{"formula": "FrNiO2", "sg": "Cmce, no. 64", "xc": "r²SCAN", "volume [Å³/atom]": 19.7}
{"formula": "ZrV2O5", "sg": "Cmcm, no. 63", "xc": "r2SCAN+U", "volume [Å³/atom]": 12.3}
{"formula": "Sr4Mg3Zn5P8", "sg": "P3m1", "case": "(02-21) surface", "xc": "r²SCAN", "surface energy [J/m2]": 0.53}
{"formula": "SrAuSnF7", "sg": "Pma2, no. 28", "xc": "r²SCAN", "formation energy [eV/atom]": -2.78}
{"formula": "Ba3B19O7", "sg": "Pmn2_1, no. 31", "case": "no spin", "xc": "r²SCAN", "density [g/cm³]": 4.17, "cohesive energy [eV/atom]": 6.33}
{"formula": "BeB2O4", "sg": "Cc, no. 9", "xc": "r²SCAN", "formation energy [eV/atom]": -2.68}
{"formula": "mullite-type PbAlO(BO3)", "xc": "r2SCAN+U+rVV10", "bulk modulus [GPa]": 93}
{"formula": "ZnGa2ZrN4", "sg": "P3m1", "case": "no spin", "xc": "r²SCAN", "density [g/cm³]": 6.17, "cohesive energy [eV/atom]": 4.87}
{"formula": "Sc2MgGeP4", "sg": "P21", "xc": "r2SCAN+rVV10", "formation energy [eV/atom]": -0.81}
{"formula": "LaFeSnO5", "sg": "Pc", "xc": "r2SCAN+U+rVV10", "computed band gap [eV]": 2.72}
{"formula": "Sc2VN3", "sg": "Immm, no. 71", "xc": "GGA-PBEsol", "volume [Å³/atom]": 10.1}
{"formula": "Al2NbVTe6", "sg": "P-1, no. 2", "xc": "r2SCAN+rVV10", "density [g/cm³]": 5.50, "energy above competing phases [meV/atom]": 59, "cohesive energy [eV/atom]": 3.92, "states at Fermi level [per eV per atom]": 0.30}
{"formula": "LiCrHP2O7", "sg": "P-1, no. 2", "xc": "r2SCAN+U", "formation energy [eV/atom]": -2.25}
{"formula": "NiGe3", "sg": "R-3m, no. 166", "xc": "r²SCAN", "density [g/cm³]": 6.32, "energy above competing phases [meV/atom]": 117, "cohesive energy [eV/atom]": 4.09, "states at Fermi level [per eV per atom]": 0.28}
{"formula": "Mg2CoRh5B2(110)", "sg": "P4/mbm, no. 127", "xc": "r²SCAN", "surface energy [J/m2]": 2.09}
{"formula": "LiAlCl4", "sg": "P21/c", "xc": "PBE0", "width of the voltage window against Li [V]": 2.54}